Task: estimate the HSE06 result for Sr₂Lu₂O₅ (P4/mmm, No. 123).
Answer: cell length a 4.245 Å, lattice parameter c 8.053 Å, density 6.924 g/cm3 and average nearest-neighbor distance ⟨d_NN⟩ 2.272 Å

Task: estimate the PET-OMAD-S (machine-learned potential) result for Mo₄Cu₃ (Fmmm, No. 69) (uniaxial [001] strain of +3.6%).
Answer: strain energy E_s 10.04 meV atom⁻¹ and σ (uniaxial, tension positive) 6.573 GPa

Task: estimate the r2SCAN result for Ca₂Ag (Pnma, No. 62).
Answer: ΔH_f -0.2 eV per atom

Q: What does PBEsol give for Fe2AlB2 (Cmmm) (+2.4% biaxial strain in the (001) plane, other dimensions held) (remark: doubtful)?
A: The strain energy E_s is 17.17 meV atom⁻¹.

Q: What does HSE06 give for AgZn5 (I4/mcm)?
A: The electronic density of states near the Fermi level (within about 0.4 eV) is 0.243 states/eV per atom.

Q: What does PET-MAD-S 1.6+D3(BJ) (machine-learned potential) give for C₂₈H₂₄N₂O₄S₄ (P-1, No. 2) (P = 1 GPa) (remark: without LO-TO splitting)?
A: The maximum zone-center phonon frequency (no LO-TO splitting) is 3225 cm^-1.

Q: What does PBEsol give for V5Ni (P63/mmc)?
A: The mean atomic volume is 13 A^3/atom.

Task: estimate the PET-OMat-S (machine-learned potential) result for MgNi₂Zn₃Si₂ (P3m1, No. 156).
Answer: bulk elastic modulus 103 GPa

Task: estimate the GLLB-SC result for Ba4Ca2SnGeTe8 (C2/m) (remark: doubtful).
Answer: hole effective mass (harmonic mean over directions) 0.924 m_0

Q: What does PBEsol give for zeta phase FeZn₁₃?
A: The electronic density of states near the Fermi level (within about 0.4 eV) is 0.284 states/eV per atom.

Q: What does PBEsol give for InCuS (R-3m, No. 166)?
A: The mean atomic volume is 22 A^3/atom.

Task: estimate the r2SCAN result for Rb₂K₂Ag₂AsP (P1, No. 1) (P1-type order, 67% pairs of dissimilar atoms) (remark: doubtful).
Answer: hole effective mass (harmonic mean over directions) 2.716 m_0

Q: What does PBEsol give for D022 VPt₃ (I4/mmm, No. 139) (AFM stacking of FM (110) layers)?
A: The electronic density of states near the Fermi level (within about 0.4 eV) is 0.941 states/eV per atom, the largest single-site spin moment (m_max) is 0.672 Bohr magnetons and the relative energy vs. FM start is -5.86 meV per V atom.
Measurements on VPt3 (phase not stated) find an ordered moment of 1 μB (for V, 1.7 K, atomically ordered).

Q: What does PBEsol give for Pb₂S₃ (P2₁/c, No. 14)?
A: The electronic density of states near the Fermi level (within about 0.4 eV) is 0.294 states/eV per atom.

Q: What does WC give for Au₅In₂Sn₂ (P-3m1, No. 164) (P = 0.5 GPa)?
A: The theoretical E_g is 0.0 eV.

Task: estimate the r²SCAN+rVV10 result for TiRuAl (Amm2, No. 38) (uniaxial [001] strain of +3%).
Answer: theoretical E_g 0.0 eV

Task: estimate the HSE06 result for YLu₂Sc₃Pd₆ (Immm, No. 71) (uniaxial [001] strain of +1%).
Answer: electronic density of states near the Fermi level (within about 0.4 eV) 0.502 states/eV per atom, strain energy E_s 0.614 meV atom⁻¹ and σ (uniaxial, tension positive) 0.964 GPa

Q: What does LDA give for CrFe₄Rh (F-43m, No. 216) (ε_biax = +2.25% in the (001) plane) (remark: doubtful)?
A: The mean atomic volume is 11 A^3/atom.

Q: What does rVV10 give for TaS₂ (R3m, No. 160) (P = 6 GPa)?
A: The electronic density of states near the Fermi level (within about 0.2 eV) is 0.777 states/eV per atom and the average v_F is 2.749 10⁵ m/s.

Task: estimate the N12 result for CuHg₂InS₄ (Cm, No. 8).
Answer: mean atomic volume 23 A^3/atom

Task: estimate the PBEsol result for Nb₅CrMn₄ (P4/mmm, No. 123).
Answer: electronic density of states near the Fermi level (within about 0.2 eV) 0.625 states/eV per atom, spin polarization P close to the Fermi level -7.55 % and largest single-site spin moment (m_max) 0.224 Bohr magnetons

Task: estimate the PBEsol result for Os₂Ir (C2/m, No. 12) (with the lattice vectors of Fe₂Ir).
Answer: average nearest-neighbor distance ⟨d_NN⟩ 2.452 Å and average distance from the Os site to its 13 nearest neighbors 2.637 Å

Q: What does PBEsol give for Lu₂Cu₂SrPbSe₆ (Amm2, No. 38)?
A: The ΔH_f is -1.3 eV per atom.

Q: What does LDA give for SiO₂ (P2₁, No. 4) (strained +4.5% in shear between [100] and [010])?
A: The hole effective mass (harmonic mean over directions) is 2.286 m_0, the strain energy E_s is 1.971 meV atom⁻¹ and the shear stress is 1.083 GPa.